Calculated properties

neutral complex [B(C₂H₃O₂)₂(OH)(H₂O)] in water, tetrahedral, singlet, ligand bound by 2 carboxyl O; ligand, in any protonation state: acetate by B3LYP-D4/C-PCM with 12 explicit outer waters → ⟨r(B–O_carboxyl)⟩ 1.484 Å, average B–OH bond length 1.434 Å, mean boron–oxygen distance for inner-sphere water ligands 1.501 Å, number of H-bonds donated to outer-shell waters 2, number of H-bonds accepted from outer-shell waters 4